Calculated properties

Q: What does dielectric-dependent r2SCAN hybrid on r2SCAN geometries give for Hf interstitial at the perfect screw (0°) dislocation in Si (Fd-3m) (Burgers vector 1/2⟨110⟩, line along ⟨110⟩, core structure: glide set, reconstructed with a double period, one defect per 15.4 Å of line) (remark: the same calculation in r2SCAN missed its lab check)?
A: The binding energy to the dislocation (positive = attractive) for a mid-gap Fermi level, charge state 0 at the core and +1 in the bulk is 1.71 eV.

Q: What does r²SCAN give for Ga_Si at the Si core of the 30° Shockley partial dislocation in CSi (F-43m) (Burgers vector 1/6⟨112⟩, line along ⟨110⟩, glide plane (111), core structure: glide set, with its core atoms paired along the line, one defect per 12.3 Å of line) (remark: this method missed its lab check in Si)?
A: The defect–dislocation interaction energy, attraction counted as positive, Fermi energy 0.49 eV above the valence band edge is 1.71 eV and the defect–dislocation interaction energy, attraction counted as positive, Fermi energy 1.72 eV above the valence band edge is 0.43 eV.